DFT results

Si(100)-(2×1):H with one H on each dimer atom, etch step (*Ge)(*Si)(*SiH)SiH + F2(g) → (*Ge)(*SiH)SiHF + *SiF (F2 breaking the Si-Si back bond; Ge in place of one of the site's Si neighbours), lateral cell area of 1.18 nm² | r2SCAN+rVV10 | ZPE(product) − ZPE(separated reactants) 0.08 eV